| Crystal | Space group | Case | Functional | Remark | Surface energy γ [J/m2] |
|---|---|---|---|---|---|
| Co1 Mo1 Ti1 V1 | F4̄3m | (110) slab, 10.5 Å slab | HSE06 | doubtful: it includes the strain energy of another functional's geometry | 2.93 |
| VNi2Ga | Fm-3m | (110) surface, 8.1 Å film | PET-OMat-S (machine-learned potential) | - | 1.76 |
| RhPt2Zn | R-3m | (11-20) surface, 9.6 Å film | HISS | doubtful: it includes the strain energy of another functional's geometry | 1.87 |
| NbAu2 | I4/mmm | (001) surface, 12.1 Å film | rVV10+SOC | - | 1.33 |
| Y2SSe2 | Immm | (010) surface, 8.4 Å film | r²SCAN | - | 0.49 |
| Ag3 Au2 Y3 | P6̄2m | (101̄0) slab, 19.1 Å slab | r2SCAN+SOC | doubtful: it includes the strain energy of another functional's geometry | 1.43 |
| Al1 Zn3 | P4/mmm | (110) slab, 5.9 Å slab | r²SCAN | - | 1.07 |
| Zr4InC2S | P-6m2 | (11-20) surface, 6.7 Å film | WC | doubtful: it includes the strain energy of another functional's geometry | 2.34 |
| Ag1 Al5 Co4 | P4/mmm | (110) slab, 4.0 Å slab | HISS | doubtful: it includes the strain energy of another functional's geometry | 2.32 |
| Cu1 Ga1 Zr1 | P6̄m2 | (112̄0) slab, 8.3 Å slab | HSE06 | doubtful: it includes the strain energy of another functional's geometry | 2.00 |
| As1 Sr1 | Immm | (100) slab, 13.7 Å slab | r2SCAN+D3(BJ) | - | 0.82 |
| TiNbMo | P3m1 | (11-20) surface, 4.5 Å film | r²SCAN | - | 2.36 |
| Ca2 Ga6 Y1 | P6/mmm | (101̄0) slab, 6.3 Å slab | LDA | - | 1.19 |
| Ge2 Pd6 S1 | P6̄2m | (101̄0) slab, 17.9 Å slab | PBEsol | - | 1.46 |
| CaBiO2Cl | P21/m | (010) surface, 10.2 Å film | LDA | doubtful: it includes the strain energy of another functional's geometry | 0.71 |
| B1 C3 Sc3 | P4/mmm | (110) slab, 7.0 Å slab | PBEsol | - | 1.31 |
| Ir1 Mn1 Mo1 Si1 | F4̄3m | (110) slab, 6.3 Å slab | SevenNet-l3i5 (machine-learned potential) | - | 1.72 |
| Co2 Ni1 Se4 | C2/m | (010) slab, 8.9 Å slab | optPBE-vdW | doubtful: it includes the strain energy of another functional's geometry | 0.75 |
| Pt3 Rh5 | P4/mmm | (110) slab, 7.7 Å slab | r²SCAN | - | 2.41 |
| MnAgAl2 | P4/mmm | (110) surface, 7.9 Å film | PBEsol | - | 1.66 |
| Cs2PbCl2Br2 | I4/mmm | (001) surface, 8.9 Å film | r2SCAN+SOC | doubtful: it includes the strain energy of another functional's geometry | 0.09 |
| Al2 Cu1 Ni1 | P4/mmm | (110) slab, 8.2 Å slab | SevenNet-0 (machine-learned potential) | - | 0.97 |
| Ag4 Al1 | I4/m | (110) slab, 4.5 Å slab | EAM (force field) | - | 1.15 |
| As1 Cs2 Tl1 | P2₁/m | (010) slab, 5.0 Å slab | HSE06 | - | 0.13 |